Computed values

At the rev-vdW-DF2 level, a two-dimensional structure of CaH4ZnO4 (in-plane strain: +1%, biaxial) shows a computed band gap of 3.36 eV.
At the HSE06 level, AlGaScN3 (I4mm, #107) (-2% (001) biaxial strain) shows a computed band gap of 1.91 eV.
At the GGA-PBEsol level, GaN (P6_3/mmc, #194) shows a computed band gap of 1.19 eV. Experimentally, GaN (adamantine) has a band gap of 3.4 eV (300 K).
According to GGA-PBE, W3NbS7Se (P3m1, #156) (+2% axial strain along [1-100] at fixed cross-section) has a computed band gap of 0.00 eV.